compound & case & functional & remark & adsorption energy (negative if bound) [eV] \\
\hline
H-covered InN(000-1) & reaction GaH(g) → GaH* (adsorption of a growth species), H on three top atoms in four, 1.30 nm² cell & r2SCAN+rVV10 & not checked against measurements & -1.72 \\
bare AlSb(110) surface & reaction As4(g) → As4* (adsorption of a growth species), 1.61 nm² cell & ωB97M-V//r2SCAN+rVV10 & not checked against measurements & -0.79 \\